DFT results

Compound & Case & Functional & Remark & Top optical phonon [cm⁻¹] & observed \\
\hline
β-BeO & +4.5% uniaxial strain along [100] & GGA-PBEsol & without LO-TO splitting & 958 & unstrained BeO (bromellite, P63mc): highest zone-centre phonon 1097 cm⁻¹ (Raman) \\